At the LDA level, wurtzite AlN with Zn on 18.8% of the cation sites and compensating vacancies on 6.25% of the N sites (unstressed, disorder represented by a single Al39Zn9N45 quasirandom cell) (remark: the same calculation in r2SCAN+rVV10 missed its lab check) shows an electromechanical coupling kt² of 7.7 %.
At the r2SCAN+rVV10 level, (Zn, Zr)-codoped w-GaN with Zn on 4.17% and Zr on 4.17% of cation sites (unstressed, disorder represented by a single Ga44Zn2Zr2N48 quasirandom cell) (remark: not checked against measurements) shows an electromechanical coupling kt² of 2.2 %.
At the r²SCAN level, wurtzite ZnO alloyed with Be at 33.3% of the cation sites (unstressed, disorder represented by a single Zn32Be16O48 quasirandom cell) (remark: not checked against measurements) shows an electromechanical coupling kt² of 2.9 %.
According to GGA-PBEsol, (Zn, Hf)-codoped w-AlN with Zn on 25% and Hf on 25% of cation sites (unstressed, disorder represented by a single Al24Zn12Hf12N48 quasirandom cell) (remark: the same calculation in r2SCAN+rVV10 missed its lab check) has an electromechanical coupling kt² of 24.6 %.
At the LDA level, (Mg, Ti)-codoped w-Al0.75Sc0.25N with Mg on 8.33% and Ti on 8.33% of cation sites (unstressed, disorder represented by a single Al28Sc12Ti4Mg4N48 quasirandom cell) (remark: the same calculation in r2SCAN+rVV10 missed its lab check) shows an electromechanical coupling kt² of 28.3 %.
According to r2SCAN+rVV10, wurtzite AlN with Zn on 8.33% of the cation sites and Si on 8.33% of the cation sites ((0001) film at -2% biaxial strain, one quasi-random Al40Zn4Si4N48 cell) (remark: this method missed its lab check) has an electromechanical coupling kt² of 3.1 %.
According to LDA, wurtzite-type AlN with scandium on 16.7% of the cation sites, segregated to every second (0001) plane (relaxed lattice, Al40Sc8N48 simulation cell) (remark: the same calculation in r2SCAN+rVV10 missed its lab check) has an electromechanical coupling kt² of 12.5 %.
At the HSE06 level, wurtzite ZnO alloyed with Be at 50% of the cation sites (unstressed, disorder represented by a single Zn24Be24O48 quasirandom cell) (remark: not checked against measurements; functionals disagree widely) shows an electromechanical coupling kt² of 0.1 %.
At the r²SCAN level, wurtzite GaN with B on 8.33% of the cation sites ((0001) film at +3% biaxial strain, one quasi-random Ga44B4N48 cell) (remark: not checked against measurements) shows an electromechanical coupling kt² of 2.9 %.
At the HSE06 level, (Zn, Ta)-codoped w-AlN with Zn on 4.17% and Ta on 2.08% of cation sites (unstressed, disorder represented by a single Al45Zn2TaN48 quasirandom cell) (remark: the same calculation in r2SCAN+rVV10 missed its lab check) shows an electromechanical coupling kt² of 7.5 %.
At the GGA-PBEsol level, (Mg, Hf)-codoped w-AlN with Mg on 16.7% and Hf on 16.7% of cation sites ((0001) film, -1% biaxial strain, one Al32Mg8Hf8N48 SQS) (remark: the same calculation in r2SCAN+rVV10 missed its lab check) shows an electromechanical coupling kt² of 14.9 %.
According to LDA, wurtzite ZnO alloyed with Mg at 66.7% of the cation sites (unstressed, disorder represented by a single Mg32Zn16O48 quasirandom cell) (remark: not checked against measurements) has an electromechanical coupling kt² of 20.6 %.
According to LDA, wurtzite AlN alloyed with B at 8.33% of the cation sites ((0001) film, -3% biaxial strain, one Al44B4N48 SQS) (remark: the same calculation in r2SCAN+rVV10 missed its lab check) has an electromechanical coupling kt² of 2.3 %.
According to r2SCAN+rVV10, wurtzite GaN alloyed with Sc at 8.33% of the cation sites ((0001) film, -2% biaxial strain, one Ga44Sc4N48 SQS) (remark: not checked against measurements) has an electromechanical coupling kt² of 1.1 %.
According to r²SCAN, wurtzite GaN alloyed with B at 4.17% of the cation sites ((0001) film, 0% biaxial strain, one Ga46B2N48 SQS) (remark: not checked against measurements) has an electromechanical coupling kt² of 1.2 %.
According to GGA-PBEsol, (Ca, Hf)-codoped w-AlN with Ca on 8.33% and Hf on 8.33% of cation sites ((0001) film, +2% biaxial strain, one Al40Ca4Hf4N48 SQS) (remark: the same calculation in r2SCAN+rVV10 missed its lab check) has an electromechanical coupling kt² of 19.1 %.
At the r²SCAN level, wurtzite AlN alloyed with Lu at 4.17% of the cation sites (unstressed, disorder represented by a single Al46Lu2N48 quasirandom cell) (remark: the same calculation in r2SCAN+rVV10 missed its lab check) shows an electromechanical coupling kt² of 7.2 %.
According to GGA-PBEsol, (Li, Nb)-codoped w-GaN with Li on 8.33% and Nb on 8.33% of cation sites (unstressed, disorder represented by a single Ga40Li4Nb4N48 quasirandom cell) (remark: not checked against measurements) has an electromechanical coupling kt² of 1.6 %.
According to r2SCAN+rVV10, wurtzite AlN doped with Y (16.7% of all cation sites), with the dopants filling adjacent c-planes in sequence (relaxed lattice, Al40Y8N48 simulation cell) (remark: this method missed its lab check) has an electromechanical coupling kt² of 5.9 %.
According to GGA-PBEsol, wurtzite AlN alloyed with Gd at 16.7% of the cation sites ((0001) film, +2% biaxial strain, one Al40Gd8N48 SQS) (remark: the same calculation in r2SCAN+rVV10 missed its lab check) has an electromechanical coupling kt² of 14.1 %.
According to r2SCAN+rVV10, oxygen-doped wurtzite Al0.75Sc0.25N (6.25% of the anion sites) with 2.08% compensating cation vacancies ((0001) film, +2% biaxial strain, one Al35Sc12N45O3 SQS) (remark: this method missed its lab check) has an electromechanical coupling kt² of 22.8 %.
According to r2SCAN+rVV10, wurtzite Al0.83Sc0.17N alloyed with Gd at 12.5% of the cation sites (unstressed, disorder represented by a single Al34Sc8Gd6N48 quasirandom cell) (remark: this method missed its lab check) has an electromechanical coupling kt² of 14.8 %.
At the GGA-PBEsol level, (Na, Al)-codoped w-ZnO with Na on 16.7% and Al on 16.7% of cation sites (unstressed, disorder represented by a single Zn32Na8Al8O48 quasirandom cell) (remark: not checked against measurements; the gap is narrow, which makes responses unsure) shows an electromechanical coupling kt² of 7.8 %.
At the GGA-PBEsol level, (Zn, Si)-codoped w-GaN with Zn on 16.7% and Si on 16.7% of cation sites (unstressed, disorder represented by a single Ga32Zn8Si8N48 quasirandom cell) (remark: not checked against measurements) shows an electromechanical coupling kt² of 1.3 %.
At the HSE06 level, wurtzite AlN with La on 25% of the cation sites, with the dopants filling whole columns along c (stress-free, Al36La12N48 cell) (remark: the same calculation in r2SCAN+rVV10 missed its lab check) shows an electromechanical coupling kt² of 1.7 %.
According to r²SCAN, wurtzite GaN alloyed with Sb at 25% of the cation sites (unstressed, disorder represented by a single Ga36Sb12N48 quasirandom cell) (remark: not checked against measurements; functionals disagree widely) has an electromechanical coupling kt² of 0.2 %.
At the LDA level, (Ca, Si)-codoped w-AlN with Ca on 8.33% and Si on 8.33% of cation sites ((0001) film, +1% biaxial strain, one Al40Ca4Si4N48 SQS) (remark: the same calculation in r2SCAN+rVV10 missed its lab check) shows an electromechanical coupling kt² of 11.2 %.
At the GGA-PBEsol level, wurtzite Al0.75Sc0.25N with Ti on 8.33% of the cation sites and C on 8.33% of the anion sites (unstressed, disorder represented by a single Al32Sc12Ti4C4N44 quasirandom cell) (remark: the same calculation in r2SCAN+rVV10 missed its lab check) shows an electromechanical coupling kt² of 22.5 %.
According to LDA, (Ca, Zr)-codoped w-AlN with Ca on 8.33% and Zr on 8.33% of cation sites ((0001) film, 0% biaxial strain, one Al40Ca4Zr4N48 SQS) (remark: the same calculation in r2SCAN+rVV10 missed its lab check) has an electromechanical coupling kt² of 11.5 %.
According to LDA, wurtzite AlN alloyed with Yb at 33.3% of the cation sites (unstressed, disorder represented by a single Al32Yb16N48 quasirandom cell) (remark: the same calculation in r2SCAN+rVV10 missed its lab check) has an electromechanical coupling kt² of 18.4 %.
According to LDA, wurtzite GaN with In on 50% of the cation sites (stress-free, one quasi-random Ga24In24N48 cell) (remark: not checked against measurements) has an electromechanical coupling kt² of 3.2 %.
At the GGA-PBEsol level, wurtzite AlN alloyed with B at 12.5% of the cation sites (unstressed, disorder represented by a single Al42B6N48 quasirandom cell) (remark: the same calculation in r2SCAN+rVV10 missed its lab check) shows an electromechanical coupling kt² of 5.6 %.